Simulation summary

AM05 run on V5W3Pd4 in I4mm, I4mm order with 67% unlike pairs (remark: doubtful: it includes the strain energy of another functional's geometry) finished: total energy with respect to the I4mm configuration with 50% unlike-atom pairs = -38.28 meV atom⁻¹